First-principles data

When a recoiling O atom in HfO2 (monoclinic baddeleyite structure, axes a < b < c, β = 99°, bonded to 3 Hf, 192-atom cell at 0 K, kicked about 3° off [100], 34° from pointing at a bonded neighbour, on a line that passes 1.1 Å from the O atom 2.8 Å ahead, one trajectory after a recoil of 27.1 eV) is calculated with r²SCAN molecular dynamics, the distance of the struck atom from its site (at 2.49 fs) is 0.44 Å, the distance of the struck atom from its site (at 3.74 fs) is 0.66 Å, the distance of the struck atom from its site (at 5.69 fs) is 0.95 Å, the distance of the struck atom from its site (at 8.66 fs) is 1.31 Å, the distance of the struck atom from its site (at 12.74 fs) is 1.75 Å and the distance of the struck atom from its site (at 18.56 fs) is 2.38 Å.